Within DFT (r2SCAN), F_i in amorphous InGaZnO4 generated with a cooling rate of 3 K/ps (fluoride-type F with nearest neighbors Ga and In at 1.99 and 2.19 Å, defect in the -1 state) (remark: a learned potential made the glass) is found to have a highest defect-mode frequency in the harmonic, fixed-host approximation of 345 1/cm and a q_Bader of that F of -0.80 e.